DFT results

With PBEsol on HSE06 geometries, we obtain for Cu_Mg in magnesium oxide (MgO) (charge +1, spin 1, about Oh symmetry, nucleus: Cu with 6 O at 2.03 Å, part of the defect and with the most spin) (remark: transition-metal guests' couplings missed their lab check; the orbital term is left out, and may be large) an axial ⁶³Cu hyperfine coupling b (A∥ = a + 2b) of 0.00 MHz.